First-principles data

## amorphous HfO2 with 6.7 OH per nm², then modified (OH replaced by F: 1.7 per nm²), recoil ejection of HfF from the surface, kick along the outward normal to the group HfF as a whole, which has 5 Hf-O bonds to the surface and whose Hf lies 3.22 Å below the highest atom, 1.19 nm² cell at 0 K
RPBE on r2SCAN geometries results
remark: not checked against measurements; a learned potential made the glass
rigid separation energy of neutral HfF from the surface (no atoms relaxed): 17.44 eV

## amorphous In-Ga oxide (In:Ga = 2:1), O atom (bonded to 2 In and 1 Ga; 2.51 Å from the defect) at interstitial H (charge +1; as a hydroxyl; nearest metals Ga at 2.4 Å, In at 2.6 Å, Ga at 2.9 Å, In at 2.9 Å and In at 3.1 Å)
r2SCAN results
remark: not checked against measurements; a learned potential made the glass; without the cell's charged background, about 0.2 eV higher per unit of positive charge; with the core hole its sign may differ
initial-state contribution to the O 1s binding energy shift from the average over O atoms in the defect-free film: 0.13 eV
initial-state O 1s core-level binding energy shift relative to the same atom in the defect-free structure: 0.14 eV

## oxygen vacancy, low-density amorphous InGaZnO4, 5.24 g/cc
DD-PBE0 results
remark: a learned potential made the glass; not checked against measurements
std. dev. of the charge-state transition level ε(+2/0) over sites: 0.42 eV

## β-silicon nitride [P6_3/m], Ir interstitial (Ir_i), charge +2, spin 1/2, about Ci symmetry, nucleus: Si with 4 N at 1.72 to 1.81 Å, 3.45 Å from the atom with the most spin, mean of 2 alike
r2SCAN on HSE06 geometries results
site spin magnetisation (Voronoi-cell integration): 0.000 electrons

## bare, unpassivated (-111) surface of the monoclinic polymorph of ZrO2, surface Zr atom (bonded to 6 O, and to F of the adsorbate; 1.3 Å below the adsorbate-free surface's top heavy atom) beside reacted SiMe3F (split into C3H9Si (on O) and F (on Zr)), adsorbed at an areal density of 0.75/nm²
r2SCAN ΔSCF on r2SCAN+rVV10 geometries results
remark: its lab check passed, but had no case like this; its calibration, in a metal, may not carry over; other products may be lower; less sure for a transition metal in a compound
binding energy Eb of the zirconium 3d5/2 level with respect to the vacuum level of the surface without adsorbates (calibrated to one measured line): 186.85 eV

## bare Mo(110), band of the C-H stretch of CH3 bonded to C (the lower in wavenumber of 2 such; one mode per cell) at the reacting site before the step Et* + H* → C2H6 (earlier: C2H6 dissociates at a bond to H), 1.1 nm² cell
r2SCAN+rVV10 results
average length of the stretching bonds: 1.153 Å
bond-parallel Cartesian force constant k∥ between the two bonded atoms: 16.2 eV/Å²

## half-monolayer (2×1) phase of O in triply coordinated sites on W(110), surface W atom (bonded to O and 10 W, and to Cl of the adsorbate; 1.2 Å below the adsorbate-free surface's top heavy atom; one of 3 alike) beside reacted HfCl4 (split into Cl3Hf (on O and W) and Cl (on W)), adsorbed at an areal density of 0.88/nm²
PBEsol ΔSCF on r2SCAN+rVV10 geometries results
remark: its lab check passed, but had no case like this; other products may be lower
W 4f7/2 binding energy (referenced to the Fermi level, calibrated to one measured line): 31.58 eV
ΔBE(W 4f7/2) vs. the substrate peak: 0.19 eV

## gas-phase insertion Pt(MeCp)(CH3)3 + SiF2 → Pt(SiF2CH3)(MeCp)(CH3)2
transition-state theory with Eckart tunneling on ωB97M-V//ωB97X-D3(BJ) results
remark: this method missed its lab check on rates; a far lower saddle may exist; may be far slower at low pressure
log10(k∞/cm³ molecule⁻¹ s⁻¹) at 100 °C: -33.0
log10(k∞/cm³ molecule⁻¹ s⁻¹) at 200 °C: -29.2
log10(k∞/cm³ molecule⁻¹ s⁻¹) at 300 °C: -26.8
log10(k∞/cm³ molecule⁻¹ s⁻¹) at 400 °C: -25.0

## amorphous In-Ga-Zn-O (In:Ga:Zn = 5:1:6), O atom (bonded to 2 In and 2 Zn; 3.29 Å from the defect) at an O vacancy (charge 0; the missing O was bonded to 2 In and 2 Zn; nearest metals In at 1.6 Å, In at 1.9 Å, Zn at 2.3 Å, Zn at 2.7 Å and Zn at 2.9 Å)
r2SCAN results
remark: such values missed their lab check; a learned potential made the glass
oxygen-17 quadrupolar coupling C_Q: -2.08 MHz
ηQ: 0.36

## Rh(acac)3* → Rh(acac)2* + acac* step on rhodium (211) bearing 5.6 adsorbed NH per nm², 1.78 nm² cell, acac: acetylacetonate
harmonic transition-state theory on rev-vdW-DF2 results
remark: this method missed its lab check on clean surfaces' barriers; any barrier to entering the layer is left out; DFT didn't follow the whole path; may be too fast, as any rise to the separated fragments isn't counted
base-10 logarithm of the reaction probability per incident gas molecule at 300 °C, if not blocked by the layer: -7.8

## TiAl3 (titanium trialuminide) [I4/mmm], D022 structure, [110] tensile loading, all other stress components relaxed to zero
r2SCAN results
remark: run without spin, though a magnetic state lies lower at the highest stress
transverse strain ε⊥ orthogonal to [001] and the load under an applied tensile strain of 15%: -0.2 %
transverse strain ε⊥ orthogonal to [001] and the load under an applied tensile strain of 17.5%: -0.2 %
transverse strain ε⊥ orthogonal to [001] and the load under an applied tensile strain of 20%: -0.2 %

## interstitial C near the interface of Al2O3 on 4H-SiC(0001), 3.1 Å into the amorphous Al2O3 from interface 1, the Si face, (0001), of 4H-SiC against Al2O3, bonded to 1 Al + 2 O at charge +2, bonded to 4 Al at charge -4
r2SCAN results
remark: one site in one model; includes a wider rearrangement of the stack; the defect moves or rebonds away from this site; its depth differs with its charge; the same calculation in HSE06 missed its lab check
Hubbard U of the defect level, U_eff, with q = -2 as the middle charge state: -0.85 eV

## RhSi [Pnma], Ta migration by the vacancy mechanism, on Rh's site, paired with a vacancy of Rh, axes b < a < c, rich limits set by the pure elements or spontaneous vacancies, ignoring other compounds
PBEsol on r2SCAN geometries results
remark: the same calculation in r2SCAN missed its lab check; may not be converged with the cell's size; an upper bound; diffusion in real samples may be far faster
activation energy of diffusion with equilibrium vacancies, Rh-rich: 5.36 eV
activation energy of diffusion with equilibrium vacancies, Si-rich: 3.59 eV

## Ta2Si (ditantalum silicide) [I4/mcm], unsupported 0.41-nm-thick nanosheet with (100) faces, made, 4-atomic-layer slab with two Si-terminated surfaces
RPBE on rescaled r2SCAN geometries results
remark: this method missed its lab check on elements' work functions
work function: 4.57 eV

## Al-substituted polar orthorhombic HfO2 with Al on 12.5% of cation sites and 3.12% of the O sites vacant to compensate it, (111) film, 0% biaxial strain, Hf28Al4O62 SQS cell, homogeneous polarization switching via Pbcm with O crossing the cation planes
r2SCAN results
remark: the same calculation in r2SCAN+rVV10 missed its lab check; a more distorted form of the stress-free polar phase is lower; real films switch at far lower fields
forward intrinsic coercive field (maximum-slope estimate from the switching path): 21.1 MV/cm
intrinsic coercive field from the maximum slope of the switching path, backward: 18.6 MV/cm

## Al–N bond-breaking reaction in the etching of AlN by aqueous HF2⁻ with NH4⁺, modeled by the Al(OH)2(H2O)-NHAl(OH)2(H2O) cluster, extra explicit H2O: 3, etchant: 1 mol/L, preassociated, pathway: metal binds incoming ligand first
ωB97M-V/C-PCM//B3LYP-D4 results
remark: this method missed its lab check; includes the metal's uptake of water; the metal may hold too few waters; forms with a further bridge, which can be much lower, were left out
Gibbs free energy of the product complex relative to the separated reactants at 25 °C: -133.6 kJ mol⁻¹

## gaseous NiI(NH2), name: amidoiodonickel
G0W0@ωB97X-D3(BJ)//ωB97X-D3(BJ) results
remark: not checked against measurements
BE of occupied level 7 (levels counted from the highest, degeneracies grouped): 10.6 eV
BE of occupied level 8 (levels counted from the highest, degeneracies grouped): 10.7 eV
BE of occupied level 9 (levels counted from the highest, degeneracies grouped): 11.0 eV
BE of occupied level 10 (levels counted from the highest, degeneracies grouped): 11.6 eV
BE of occupied level 11 (levels counted from the highest, degeneracies grouped): 11.9 eV
BE of occupied level 12 (levels counted from the highest, degeneracies grouped): 12.2 eV

## HfZrO4 (HZO) [Pc], complex of a W substitutional on Hf and a Ga substitutional on Hf (W_Hf–Ga_Hf), polar orthorhombic phase, Hf and Zr in alternate (001) planes, charge -1, spin 1, about C1 symmetry, nucleus: Zr with 7 O at 2.08 to 2.29 Å, 3.38 Å from the atom with the most spin
PBEsol on HSE06 geometries results
remark: hardly checked against measurements for such a metal; the isotropic part is numerically unsure by about 3 MHz; the isotropic part lacks core polarization
isotropic component of the ⁹¹Zr hyperfine tensor: -6.54 MHz

## 4H-SiC [P63mc], interstitial Rh, 4H polytype, charge +2, spin 1/2, about Cs symmetry, nucleus: Si with 4 C at 1.85 to 1.94 Å, 2.65 Å from the atom with the most spin
r2SCAN on HSE06 geometries results
remark: the isotropic part lacks core polarization
²⁹Si isotropic hyperfine coupling constant: -19.8 MHz
axial component b of the ²⁹Si hyperfine tensor (A∥ = a + 2b): -1.58 MHz

## NiAl [Pm-3m], Ca migration by the vacancy mechanism, on Al's site, paired with a vacancy of Al
PBEsol on r2SCAN geometries results
remark: the same calculation in r2SCAN missed its lab check
activation energy of diffusion at a fixed vacancy concentration: 1.69 eV

## BaTiO3-based perovskite alloy with 1 Nd on the Ba sublattice and 1 Al on the Ti sublattice per 8 formula units, 1 SQS cell, unstressed, sp. gr. R3m, apc ≤ bpc ≤ cpc, monodomain, 0 K, const. strain
LDA results
remark: the same calculation in r2SCAN+rVV10 missed its lab check; the cell is polar, so this may be a frozen ferroelectric's response
lowest principal static dielectric constant: 88.0
middle eigenvalue of the static dielectric tensor: 183
ε_static (largest eigenvalue): 183

## indium- and gadolinium-codoped wurtzite AlN, with 8.33% and 8.33% of cation sites occupied, respectively, 0 GPa, Al40In4Gd4N48 quasirandom supercell, single configuration
PBEsol results
remark: the same calculation in r2SCAN+rVV10 missed its lab check
k_t²: 7.3 %

## α-alumina, complex of a vacant O site and a Ca substitutional on Al (Va_O–Ca_Al), charge +2, spin 1/2, about C1 symmetry, nucleus: O with 3 Al at 1.89 to 2.02 Å and 1 Ca at 2.78 Å, with the most spin
r2SCAN on HSE06 geometries results
remark: in a test radical the isotropic part was over 25% off the all-electron value
¹⁷O A_iso: -88.9 MHz
anisotropic part b of the ¹⁷O hyperfine interaction (A∥ = a_iso + 2b): -106 MHz

## calcium- and hafnium-codoped wurtzite Al0.75Sc0.25N, with 8.33% and 8.33% of cation sites occupied, respectively, σ = 0, Al28Sc12Hf4Ca4N48 SQS (one configuration), homogeneous P reversal, wurtzite → h-BN-like → inverted wurtzite
HSE06 on r2SCAN+rVV10 geometries results
remark: not checked against measurements
energy barrier for polarization reversal: 78.8 meV per formula unit

## GdScO3 perovskite, P-1 phase, (110) film, biaxial strain of 0%, a ≤ b in pseudocubic notation
LDA results
remark: the same calculation in PBEsol on the r2SCAN+rVV10 structure missed its lab check
high-frequency dielectric constant along a: 4.68
optical dielectric constant along the b axis: 4.96
ε∞ along c: 4.96

## the aqueous cleavage of the Hf-O bond of Hf(OH)3-OHf(OH)3 (a cluster model of HfO2) by HF, 4 further explicit waters, etchant at 1 mol/L, a path on which the metal first binds the new group
PBE0-D3(BJ)/SMD//B3LYP-D4 results
remark: this method missed its lab check; includes the metal's uptake of water; the metal may hold too few waters; forms with a further bridge, which can be much lower, were left out
Gibbs free energy of the product complex relative to the separated reactants at 25 °C: -110.2 kJ mol⁻¹

## H interstitial in an amorphous In-W mixed oxide (In:W = 5:1 by moles of metal), site-averaged value
DD-PBE0 + transition-state theory with r2SCAN prefactors results
remark: a learned potential made the glass; not checked against measurements; in r2SCAN it would probably ionise first at some sites
base-10 logarithm of the transition-state-theory rate (per second) for metal-bound H to hydroxyl conversion over the lowest barrier, q = -1, 100 °C: 0.3
base-10 logarithm of the transition-state-theory rate (per second) for metal-bound H to hydroxyl conversion over the lowest barrier, q = -1, 250 °C: 3.9
base-10 logarithm of the transition-state-theory rate (per second) for metal-bound H to hydroxyl conversion over the lowest barrier, q = -1, 400 °C: 6.0

## the reaction Cu(hfac)(cod)(g) + AlH3(N(CH3)3)(g) → Cu(s) + AlH2(hfac)(g) + cod(g) + N(CH3)3(g) + 1/2 H2(g), cod: 1,5-cyclooctadiene, hfac: hexafluoroacetylacetonate
ωB97M(2) with measured sublimation enthalpies results
remark: the same calculation in ωB97M-V missed its lab check
ΔH_298K for the reaction: -0.54 eV

## dissociation of adsorbed SiCl2N(CH3)2 to adsorbed N(CH3)2 and SiCl2 on Si-terminated HfSi(210) (lattice constants b < c < a)
rev-vdW-DF2 results
remark: this method missed its lab check
activation barrier relative to the adsorbed reactant: 0.72 eV

## NiSi [Pnma], As-F pair (As on Si's site and F off-centre on a vacant Si site), MnP type structure, 96-site supercell, 3.00 Å apart, on lattice sites 2.65 Å apart, sharing no host neighbours, F beside 3 Ni
r2SCAN results
remark: not checked against measurements; may include binding to the vacancy beside F; the interaction reaches far, so further shells and periodic images may matter
binding energy Eb (positive values indicate an attractive interaction): 0.336 eV

## amorphous In-Ga-Zn-O (In:Ga:Zn = 2:3:1), O atom (of a hydroxyl; neighbours Zn at 1.97 Å (which has 4 O), In at 2.14 Å (5 O), In at 2.55 Å (6 O); H at 0.974 Å; 0.97 Å from the defect) at interstitial H (charge +1; as a hydroxyl; nearest metals Zn at 2.3 Å, Ga at 2.6 Å, In at 2.6 Å, In at 2.7 Å and Ga at 2.9 Å)
r2SCAN ΔSCF results
remark: a learned potential made the glass; without the cell's charged background, about 0.2 eV higher per unit of positive charge
O 1s core-level binding energy shift relative to the O average in the defect-free film: 1.50 eV

## CoSi2 (cobalt disilicide) [Fm-3m], interstitial B diffusion, B kicks out a host Co in its rest configuration, highest-energy saddle point for 3D diffusion, 2×Co and 3×Si around B, displaced host Si
r2SCAN results
remark: rough, from a coarse k-mesh
defect relaxation volume: 10.9 Å³